DFT (r2SCAN) run on HfMoN₂ (space group Pnma), (100) surface, 10.9 Å slab finished: mean distance to the nearest neighbour = 2.093 Å, distance between the film's outermost nuclei = 9.890 Å, shortest distance between two atoms = 1.870 Å
DFT (r2SCAN) run on VW3Cr4 (space group P4/mmm), (110) surface, 8.4 Å film finished: mean distance to the nearest neighbour = 2.505 Å, distance between the film's outermost nuclei = 6.323 Å, shortest distance between two atoms = 2.449 Å